First-principles data

crystal  case  method  remark  result
antipolar Pbca ZrO2 co-doped with 6.25% La and 6.25% Ga on the cation sublattice and charge-compensated by 3.12% vacancies on the O sublattice  relaxed lattice parameters and positions (zero stress), one Zr28La2Ga2O62 SQS, no configurational averaging  r2SCAN+rVV10  -  mean Bader charge of La 2.15 e; mean Bader charge of Zr 2.68 e; mean Bader charge of Ga 2.01 e; mean Bader charge of O -1.34 e
fluorinated (10-10)-oriented wurtzite ZnO, fluorine areal density 11.9×10¹⁴ cm⁻²  ligand transfer F* + HBr → Br* + HF, which hands Br to a top Zn atom (originally bonded to 4 F and 1 O), simulation cell with a 1.34 nm² cross-section parallel to the surface  r2SCAN+rVV10  this method missed its lab check on barriers; a higher saddle may lie on the way; the saddle covers only a later part of the step; the surface is metastable, as it has a lower form  activation barrier (from the adsorbed state) 0.04 eV; transition-state energy (relative to the separated reactants) -0.40 eV; overall barrier (largest rise from any state to a later one, desorption included) 0.32 eV
Si4O5N2/Si(001) interface  Si dangling bond (backed by three Si, a centre of the Pb family) near the interface, 0.9 Å into the Si from interface 1, total charge 0, reaction: Si• + HF → Si-F + H  r2SCAN  one path at one site in one model; a route with other bond changes is lower; the released atom ends up bonded, not free; only H's modes are counted; not checked against measurements  zero-point correction to the forward barrier (with hydrogen) -0.155 eV; zero-point correction to the forward barrier (with deuterium) -0.109 eV; zero-point correction to the reverse barrier (with hydrogen) -0.087 eV; zero-point correction to the reverse barrier (with deuterium) -0.061 eV; zero-point correction to the reaction energy (with hydrogen) -0.068 eV; zero-point correction to the reaction energy (with deuterium) -0.048 eV
anatase titanium(IV) oxide  complex formed by yttrium on the titanium site and an interstitial hydrogen atom (Y_Ti–H_i), charge 0, atom: O with 2 Ti at 1.91 to 1.92 Å and 1 Y at 2.24 Å, 2.2 Å from the defect  HSE06 ΔSCF on r2SCAN geometries  such values missed their lab check  core-level O 1s binding-energy shift (relative to the perfect crystal) -0.32 eV
monoclinic zirconium(IV) oxide  complex formed by an oxygen interstitial and an oxygen interstitial (O_i–O_i), charge +1, spin 1/2, about C1 symmetry, nucleus: O with 1 O at 1.45 Å and 3 Zr at 2.14 to 2.37 Å, part of the defect, 3.83 Å from the atom with the most spin  HSE06  -  isotropic ¹⁷O hyperfine coupling a 0.63 MHz; axial ¹⁷O hyperfine coupling b (A∥ = a + 2b) -0.16 MHz; quadrupole coupling eQVzz/h of ¹⁷O -17.4 MHz; field-gradient asymmetry η 0.20; net spin on the atom (in its Voronoi cell) -0.001 electrons; net p spin on the atom (in its PAW sphere) -0.001 electrons
hexagonal rhenium diboride  geometry optimized at the r²SCAN level  r2SCAN + spin-orbit coupling + Boltzmann transport with a constant relaxation time  the same calculation in r2SCAN missed its lab check on Hall coefficients for a constant mean free path; the mean Hall coefficient's sign depends on the scattering that is assumed; so anisotropic that a polycrystal's value can lie far from the mean  ordinary weak-field Hall coefficient at 295 K (negative if electron-like) (field along a) 0.954 ×10⁻¹⁰ m³/C; ordinary weak-field Hall coefficient at 295 K (negative if electron-like) (field along c) -2.50 ×10⁻¹⁰ m³/C; ordinary weak-field Hall coefficient at 295 K (negative if electron-like) (averaged over directions) -0.196 ×10⁻¹⁰ m³/C
surface reaction TiNCl3(ads) → TiCl3(ads) + N(ads) on TiN(100) with mixed N/Ti termination  -  rev-vdW-DF2  this method puts whole depositions too far uphill  reaction energy (each species adsorbed separately) 2.44 eV
the gas-phase dissociative ionization e⁻ + RuMe(CO) → Ru(CO) + CH3⁺ + 2 e⁻  -  B2GP-PLYP-D3(BJ)//ωB97X-D3(BJ)  not checked against measurements  thermochemical threshold energy at 0 K 12.09 eV